Calculations on amorphous Si74Ba20Zr6 oxynitride with 63% N with r²SCAN (remark: a learned potential made the glass) yield an εs of 10.6. Calculations on glassy Se0.54Sb0.25Ge0.21 with r2SCAN with HSE06's shift (remark: a learned potential made the glass) yield a refractive index at a wavelength of 1550 nm of 3.326. With r²SCAN, we obtain for glassy Zn0.65W0.2Ga0.15O1.48 (remark: a learned potential made the glass) an εs of 11.6. With r2SCAN+rVV10, we obtain for amorphous Zn64W20Si16 oxide (remark: a learned potential made the glass) a mass density (ρ) of 5.408 g cm⁻³, a Young's modulus of elasticity of 67.9 GPa, an avg. CN of cations of 4.47, a bond length (mean) of 1.900 Å and an energy of formation ΔEf of -2.05 eV atom⁻¹. Calculations on glassy Se0.5Si0.2S0.16Ge0.14 with r²SCAN (remark: a learned potential made the glass) yield an εs of 6.50. With r2SCAN+rVV10, we obtain for glassy silicon aluminum yttrium oxynitride (Si0.57Al0.3Y0.13O1.411N0.249) (remark: a learned potential made the glass) a mass density (ρ) of 3.025 g cm⁻³, a Young's modulus of elasticity of 108 GPa, an avg. CN of cations of 4.39, a bond length (mean) of 1.828 Å and an energy of formation ΔEf of -2.81 eV atom⁻¹. Calculations on glassy C0.95B0.05 (mass density 3.330 g cm⁻³) with r2SCAN+rVV10 (remark: a learned potential made the glass) yield a Young's modulus of elasticity of 875 GPa, a mean coordination number of 3.92, a bond length (mean) of 1.533 Å, an energy of formation ΔEf of 0.569 eV atom⁻¹ and a P of 17 GPa. Calculations on melt-quenched amorphous Ni0.5W0.38B0.12 with r²SCAN (remark: a learned potential made the glass) yield a mass density (ρ) of 13.82 g cm⁻³, a mean coordination number of 12.1, a bond length (mean) of 2.570 Å and an energy of formation ΔEf of 0.0919 eV atom⁻¹.